DFT results

Calculations on BaCd2S3 (Cmmm) with AM05 yield a ΔH_f of -0.97 eV atom⁻¹.
Calculations on ZnMg2SnO5 (P3m1) with rev-vdW-DF2 yield a ΔH_f of -2.03 eV atom⁻¹.
With PBE+D3(BJ), we obtain for KH (potassium hydride) (Fm-3m) a ΔH_f of -0.27 eV atom⁻¹. When KH (Fm-3m) is measured, the formation enthalpy is -60 kJ/mol, or -0.311 eV/atom (298 K).
Calculations on ZrSnS4 (Cmmm) with DFT (r2SCAN) yield a ΔH_f of -1.03 eV atom⁻¹.
Calculations on Ti3N2O3 (Cmc21) with SCAN (remark: doubtful: it includes the strain energy of another functional's geometry) yield a ΔH_f of -2.64 eV atom⁻¹.
With DFT-PBE, we obtain for MnFe2Pt9 (P4/mmm) a ΔH_f of -0.25 eV atom⁻¹.
With DFT-PBEsol, we obtain for SrInSn (Pnma) a ΔH_f of -0.55 eV atom⁻¹.
Calculations on RuCoGaAl (P4mm) with MACE-MPA-0 (machine-learned potential) yield a ΔH_f of -0.46 eV atom⁻¹.
With PBEsol+D3(BJ), we obtain for ideal β-cristobalite germanium dioxide a ΔH_f of -1.45 eV atom⁻¹. Experiment gives GeO2 (amorphous) a formation enthalpy of -128.3 kcal/mol (298 K, glass).
Calculations on GaAlNP (P3m1) with DFT-PBEsol yield a ΔH_f of -0.41 eV atom⁻¹.
Calculations on ordered W0.5Mo0.5S2 (P-6m2) with TPSS (remark: doubtful: it includes the strain energy of another functional's geometry) yield a ΔH_f of -0.82 eV atom⁻¹.
Calculations on PbAl2HfO6 (P4/mmm) with MACE-MPA-0 (machine-learned potential) yield a ΔH_f of -2.62 eV atom⁻¹.
Calculations on Hg4Zn2Se3Te3 (Pm) with PET-OMat-S (machine-learned potential) yield a ΔH_f of -0.29 eV atom⁻¹.
Calculations on Al2BiBr (Cm) with r2SCAN+D3(BJ)-ATM (remark: doubtful: it includes the strain energy of another functional's geometry) yield a ΔH_f of -0.18 eV atom⁻¹.
With DFT-PBE, we obtain for spinel V3O4 (remark: not the ground state) a ΔH_f of -2.04 eV atom⁻¹.
Calculations on W2MoS9 (Cmmm) with WC yield a ΔH_f of -0.20 eV atom⁻¹.